Simulation summary

Within DFT-PBEsol, Ru2AgCu4 (space group No. 160) is found to have a density of electronic states g(E) within roughly 0.2 eV on either side of the Fermi level of 0.849 states/eV per atom. Within DFT-PBEsol, D1a WNi4 is found to have a density of electronic states g(E) within roughly 0.2 eV on either side of the Fermi level of 0.927 states/eV per atom. Within SCAN+rVV10, In4AlPSb4 (space group Imm2) is found to have a density of electronic states g(E) within roughly 0.2 eV on either side of the Fermi level of 0.012 states/eV per atom. CaIr5 (space group No. 191) was studied in DFT-r2SCAN, where its density of electronic states g(E) within roughly 0.2 eV on either side of the Fermi level equals 1.347 states/eV per atom. A freestanding sheet of NbSnSe4 (ε_biax = +3% in plane) was studied in DFT-PBEsol, where its density of electronic states g(E) within roughly 0.2 eV on either side of the Fermi level equals 0.509 states/eV per atom, its elastic strain energy equals 14.68 meV/atom and its avg. in-plane σ2D (tension > 0) equals 1.809 N/m. Within DFT-PBEsol, Pd6Cd (space group No. 148) (using the Pd6In cell parameters) is found to have a density of electronic states g(E) within roughly 0.2 eV on either side of the Fermi level of 1.049 states/eV per atom. Within rev-vdW-DF2, CuSiS2Se (space group No. 12) (+1.2% isotropic strain within the (001) plane) is found to have a density of electronic states g(E) within roughly 0.2 eV on either side of the Fermi level of 0.599 states/eV per atom, an elastic strain energy of 1.459 meV/atom and a mean in-plane stress (negative in compression) of 0.956 GPa. Within PBEsol+U, Ti4Ge3O (space group No. 65) is found to have a density of electronic states g(E) within roughly 0.2 eV on either side of the Fermi level of 0.618 states/eV per atom. Within DFT-r2SCAN, CrMn2Ir (space group Fm-3m) (remark: doubtful: the run may have ended in a false, metastable or unconverged electronic or spin state) is found to have a density of electronic states g(E) within roughly 0.2 eV on either side of the Fermi level of 1.177 states/eV per atom, an average band velocity magnitude at EF of 2.056 10⁵ m/s, an electron spin polarization in an energy window around EF of 78.99 % and a largest atomic spin magnetic moment of 3.830 μ_B. B1 cadmium(II) selenide (+1.8% [110]/[001] shear strain) was studied in WC, where its density of electronic states g(E) within roughly 0.2 eV on either side of the Fermi level equals 0.312 states/eV per atom, its average band velocity magnitude at EF equals 4.223 10⁵ m/s, its elastic strain energy equals 0.601 meV/atom and its shearing stress (τ) equals 0.477 GPa. AuPbSb (space group No. 216) was studied in OFR2, where its density of electronic states g(E) within roughly 0.2 eV on either side of the Fermi level equals 0.281 states/eV per atom and its average band velocity magnitude at EF equals 6.931 10⁵ m/s. Within HISS, Zr2W2N3 (space group No. 12) (uniaxial strain ε = +1.6% along [100]) is found to have a density of electronic states g(E) within roughly 0.2 eV on either side of the Fermi level of 0.174 states/eV per atom, an elastic strain energy of 3.462 meV/atom and an applied uniaxial stress (σ > 0 for tension) of 5.742 GPa.